compound  symmetry  case  method  remark  surface energy σ [J m⁻²]
Sr2Ag12Al5  R-3m  (01-11) surface  r2SCAN meta-GGA  -  0.97
La2Pt3Ge  Pmm2  (110) surface  r2SCAN meta-GGA  -  1.02
Li2CuSb  F-43m, No. 216  (111)-oriented surface  r2SCAN meta-GGA  -  0.56
Ta2O5  C2  (111) surface  r2SCAN meta-GGA  perhaps lowered by a distortion  0.36
ScIn2  Cmmm, No. 65  (010)-oriented surface  r2SCAN meta-GGA  -  0.94
Sc8RuAg2  C2/m, No. 12  (010)-oriented surface  r2SCAN meta-GGA  -  1.23
Ba2HfTiO6  Fm-3m, No. 225  (210)-oriented surface  r2SCAN meta-GGA  -  1.29
Tl6TeS2  P31m, No. 157  (10-10)-oriented surface  r2SCAN+rVV10  -  0.43
BiIrSe  P213  (211) surface  r2SCAN meta-GGA  may be polar  1.16
Ba6BiP3  Pmn21  (211) surface  r2SCAN+rVV10  -  0.56
Cr5Se6S2  C2/m  (11-1) surface  r2SCAN meta-GGA  -  0.45
PtSnTe  P2_13, No. 198  (210)-oriented surface  r2SCAN meta-GGA  -  0.90
Ni2TiSi  P6_3/mmc, No. 194  (0001)-oriented surface, no spin  r2SCAN meta-GGA  -  2.35
alpha-Li3AlH6  -  (11-20)-oriented surface, another cut  r2SCAN+rVV10  may be polar  1.04
15R-ZnS  -  (10-11)-oriented surface  r2SCAN+rVV10  -  0.76
Y3AgN  Imma, No. 74  (010)-oriented surface  r2SCAN meta-GGA  -  1.17